- chromium titanium nitride (CrTiN) (P4/nmm, #129): DFT (r2SCAN) shear modulus 158 GPa, Young's modulus 372 GPa
- CuFeVO5 (Pnma): DFT (r2SCAN) shear modulus 42 GPa, Young's modulus 113 GPa
- strontium nickel oxide (SrNi₂O₄) (P2₁/m, #11): r²SCAN+U shear modulus 64 GPa, Young's modulus 165 GPa
- barium titanium nitride (BaTi₃N₄) (P4/nmm, #129): DFT (r2SCAN) shear modulus 68 GPa, Young's modulus 177 GPa
- KMn3CuAs3 (P4mm): DFT (r2SCAN) shear modulus 19 GPa, Young's modulus 49 GPa
- ordered Zr₀.₅Ti₀.₅CrGe (P4/nmm, #129): DFT (r2SCAN) shear modulus 79 GPa, Young's modulus 193 GPa
- Co1 Fe2 Mg1 Mo2 O8 (C2/m, #12): r²SCAN+U shear modulus 68 GPa, Young's modulus 182 GPa
- Co3 Fe7 Ge1 Li1 O16 (R3m, #160): r²SCAN+U shear modulus 70 GPa, Young's modulus 184 GPa
- Nd3Tb3CrBiTe (P-6): DFT (PBEsol) shear modulus 30 GPa, Young's modulus 76 GPa
- orthorhombic BiSbSe₃: r²SCAN+rVV10 shear modulus 15 GPa, Young's modulus 39 GPa
- molybdenum oxide (Mo₂O₅) (Pc, #7): r²SCAN+U shear modulus 32 GPa, Young's modulus 80 GPa
- Cr1 Cs8 F1 N9 O5 (P1, #1): r²SCAN+rVV10 shear modulus 5 GPa, Young's modulus 14 GPa
- intermetallic Mn₂Fe₂Co (R3m, #160): DFT (r2SCAN) shear modulus 71 GPa, Young's modulus 181 GPa
- Mn2W2O9 (C2/c): DFT (r2SCAN) shear modulus 97 GPa, Young's modulus 242 GPa
- Mo5Re3O24 (P1): r²SCAN+U shear modulus 56.7 GPa, Young's modulus 119 GPa
- As2 Co1 Ru1 Ti1 V1 (P2₁/m, #11): DFT (r2SCAN) shear modulus 89 GPa, Young's modulus 229 GPa